{"formula": "Pt2Al", "sg": "Pnma", "case": "Al 2p core level, reference: aluminium, in space group 225", "xc": "r²SCAN", "binding energy below the Fermi energy [eV]": 72.88, "core-level binding energy shift [eV]": 0.18, "initial-state contribution to the core-level shift [eV]": -0.33, "relaxation contribution to the binding energy shift [eV]": 0.51}
{"formula": "Hf6Zn6O", "sg": "Fd-3m", "case": "Zn(2p) photoemission peak, reference: zinc, in space group 194", "xc": "r²SCAN", "binding energy below the Fermi energy [eV]": 1021.20, "core-level binding energy shift [eV]": -0.60, "initial-state contribution to the core-level shift [eV]": -0.29, "relaxation contribution to the binding energy shift [eV]": -0.31}